Computed values

Crystal, Space group, Functional, Result
C19H20Ru, P-1, r²SCAN+rVV10, "electrons per atom (filled shells, Ru 4d) 6.9; band centre from the valence band top (filled shells, Ru 4d) -1.04 eV; electrons per atom (filled shells, C 2p) 3.1; band centre from the valence band top (filled shells, C 2p) -5.82 eV; electrons per atom (filled shells, H 1s) 0.7; band centre from the valence band top (filled shells, H 1s) -6.17 eV"
Mg2Rh5ZnP2, P4/mbm, r²SCAN, "electrons per atom (filled shells, Rh 4d) 8.5; band centre from the Fermi level (filled shells, Rh 4d) -3.11 eV; electrons per atom (filled shells, Zn 3d) 10; band centre from the Fermi level (filled shells, Zn 3d) -7.41 eV; electrons per atom (filled shells, P 3p) 3.5; band centre from the Fermi level (filled shells, P 3p) -6.14 eV"
C15H20Cl2SiZr, P-1, r²SCAN+rVV10, "electrons per atom (filled shells, Zr 4d) 2.4; electrons per atom (filled shells, Si 3p) 1.9; electrons per atom (filled shells, C 2p) 3.2; electrons per atom (filled shells, H 1s) 0.7; band centre from the valence band top (filled shells, H 1s) -5.15 eV; electrons per atom (filled shells, Cl 3p) 5.5"
CuAuAl2Te4, Pmn21, r²SCAN+rVV10, "electrons per atom (filled shells, Cu 3d) 9.8; band centre from the valence band top (filled shells, Cu 3d) -2.31 eV; electrons per atom (filled shells, Au 5d) 9.8; band centre from the valence band top (filled shells, Au 5d) -3.96 eV; electrons per atom (filled shells, Al 3p) 1.8; electrons per atom (filled shells, Te 5s) 1.7"